First-principles data

TASK on r2SCAN geometries run on β-Ga2O3 (C2/m) with Re on 4.17% of the Ga sites (1.6×10²¹ cm⁻³), periodic array of neutral dopants, site beside 6 O, at the undoped r2SCAN lattice, site symmetry m, no spin-orbit coupling (remark: not checked against measurements; dopant states pin the Fermi level, so the carrier count is an estimate) finished: net magnetic moment per dopant = 2.04 μ_B, local magnetization on Re = 1.77 μ_B, mag. moment on the atoms bonded to Re = 0.05 μ_B
r2SCAN on HSE06 geometries run on ordered Hf0.5Zr0.5O2 [Pc, no. 7], tungsten substitutional on hafnium complexed with a lanthanum substitutional on zirconium (W_Hf–La_Zr), polar orthorhombic phase, Hf and Zr in alternate (001) planes, charge 0, spin 1/2, about C1 symmetry, nucleus: O with 1 W at 1.98 Å, 2 Zr at 2.15 to 2.27 Å and 1 Hf at 2.38 Å, 1.98 Å from the atom with the most spin finished: ¹⁷O nuclear quadrupole coupling e²Qq/h = -2.52 MHz, ∫(ρ↑ − ρ↓) dV over the atom's Voronoi cell = 0.028 electrons
r2SCAN molecular dynamics run on monolayer hexagonal BN (h-BN), freestanding, one impact of a neutral 25 eV Ar atom, normally incident, impact parameters 0.08 Å (N, at the top) and 1.38 Å (B, at the top), 0 K, depth zero at the highest host atom, positive inward, negative outward (remark: one trajectory, not a mean) finished: projectile depth after 103 fs = -1.60 Å
LAK ΔSCF on r2SCAN geometries run on indium gallium oxide (amorphous, 3 In per 1 Ga), O atom (neighbours Ga at 1.87 Å (which has 4 O), Ga at 1.94 Å (3 O), In at 2.21 Å (6 O); 3.27 Å from the defect) at an O vacancy (charge 0; the missing O was bonded to 2 In and 2 Ga; nearest metals Ga at 1.5 Å, Ga at 1.7 Å, In at 2.5 Å, In at 2.7 Å and In at 3.6 Å) (remark: not checked against measurements; a learned potential made the glass) finished: ΔBE(O 1s) relative to the O mean in the defect-free film = 0.19 eV
DFT (r2SCAN) run on Au at the Σ5 (310)[001] symmetric tilt grain boundary in bcc Mo, substituting for Mo 1.2 Å from the boundary plane, one solute atom per 0.78 nm² (remark: this method missed its lab check) finished: solute segregation energy, referenced to a substitutional site in bulk Mo (negative values favour segregation) = -0.82 eV
harmonic transition-state theory on RPBE//rev-vdW-DF2 run on dissociation of adsorbed SiClI3 into SiI3* and Cl* on Si-terminated Mo5Si3(110) finished: log10 of the forward rate coefficient in s⁻¹ at 200 °C = 5.7, log10 of the forward rate coefficient in s⁻¹ at 300 °C = 7.0, log10 of the forward rate coefficient in s⁻¹ at 400 °C = 7.9, log10 of the reverse reaction rate per site in s⁻¹ at unit coverages and 300 °C = 5.8, reactive sticking coefficient at 300 °C (log10) = -5.7
LAK with a full core hole on r2SCAN geometries run on amorphous Ga-Zn oxide (Ga:Zn = 1:5), O atom (neighbours Ga at 1.80 Å (which has 4 O), Zn at 1.89 Å (4 O), Zn at 1.90 Å (4 O)), defect-free, quenched sample 3, 1 eV broadening, energy scale calibrated to ZnO's measured peak (remark: such values missed their lab check; a learned potential made the glass) finished: E_onset (O K-edge, σ = 0.25 Mb) = 532.32 eV, E_centroid (O K-edge XAS, 528–548 eV) = 538.73 eV, O K-edge XANES peak energy (peak 1 of 2) = 535.8 eV, energy position of oxygen K-edge XANES peak 2 of 2 = 545.3 eV
r2SCAN+rVV10 run on GaN(0001) surface with spectator H adatoms away from the reaction site, reaction SiH4(g) + NH2* → NH(SiH3)* + H2(g) (exchange with a surface group; the two bonds swap partners) at a surface Ga atom, three out of four top-layer atoms carry H, as does an Ga next to the site, 1.05 nm² simulation cell (remark: not checked against measurements; a higher saddle may lie on the way; the saddle covers only a later part of the step; the saddle covers only part of the step; the surface rearranged as it relaxed) finished: reverse activation energy from the adsorbed products = 0.37 eV
RPBE-D3//r2SCAN+rVV10 run on SiMe3Cl adsorbed on graphite(0001), associative (non-dissociative) adsorption at 0.77 nm⁻² (remark: not checked against measurements) finished: adsorbate binding energy Eb (more negative = stronger binding) = -0.40 eV
PBEsol on r2SCAN geometries run on Nb2N (diniobium nitride) [P-31m, no. 162], vacancy-mediated scandium diffusion, substitutional on the Nb site, paired with V_Nb (remark: not checked against measurements; activation energies built on it missed their lab check) finished: activation energy for migration within the (001) plane = 3.22 eV, upper bound on the 3D migration barrier = 3.71 eV, highest saddle-point energy for solute jumps, relative to the most stable solute–vacancy pair = 2.35 eV
hybrid DFT (HSE06) run on cassiterite (stannic oxide), silver substitutional on tin (Ag_Sn), charge 0, spin 1/2, about C2h symmetry, nucleus: O with 2 Sn at 2.02 Å and 1 Ag at 2.17 Å, 2.17 Å from the atom with the most spin, mean of 2 alike finished: site-projected net spin of p character (PAW sphere) = 0.202 electrons
rev-vdW-DF2 run on CH3CH2OH* dissociation to CH2CH2OH* and H* on the Rh(111) surface at a Cp precoverage of 1.9 nm⁻², simulation cell of 1.57 nm² in the surface plane (remark: this method missed its lab check on clean surfaces' barriers; any barrier to entering the layer is left out) finished: Ea,app (from the gas-phase reactant) = 0.09 eV
HSE06-D3(BJ)//r2SCAN+rVV10 run on β-Si3N4(0001) slab capped with 6.0 OH/nm² and 6.0 NH/nm², etch step (*N)2(*NH)SiF + HCl(g) → (*N)2SiClF···*NH2 (HCl adding across the Si-N back bond (to *NH)), periodic slab with a lateral area of 1.50 nm² (remark: not checked against measurements; the surface is metastable, as it has a lower form) finished: adsorption energy E_ads before reaction (negative = exothermic) = -0.36 eV
DD-PBE0 on HSE06 geometries run on diamond cubic silicon, iron interstitial complexed with substitutional gold (Fe_i–Au_Si), charge +1, spin 1, about Cs symmetry, nucleus: Si with 4 Si at 2.35 to 2.41 Å and 1 Fe at 2.66 Å, 2.66 Å from the atom with the most spin (remark: may be spin-contaminated; the isotropic part lacks core polarization) finished: ²⁹Si isotropic hyperfine coupling constant = -5.70 MHz, b(²⁹Si) (A∥ = a + 2b) = -1.83 MHz
binary-encounter-Bethe (BEB) theory on Hartree-Fock orbitals with an ωB97M-V threshold run on gaseous RuO3F2, name: difluorotrioxoruthenium (remark: not checked against measurements; its ionization threshold is unsure; spin-contaminated) finished: Maxwell-averaged electron ionisation rate coefficient ⟨σv⟩ at Te = 2 eV = 1.8e-17 m³/s
hybrid DFT (HSE06) run on Hf-on-In substitutional defect near the amorphous HfO2/amorphous In3GaZn2O8 heterointerface, 0.8 Å into the amorphous In3GaZn2O8 from interface 2, at a site bonded to 6 O, Fermi level at the VBM of amorphous In3GaZn2O8, against hcp Hf and tetragonal In (remark: one site in one model; a hybrid's energy for a metal is a doubtful reference; not checked against measurements) finished: formation energy of the defect with charge q = +1 = -8.00 eV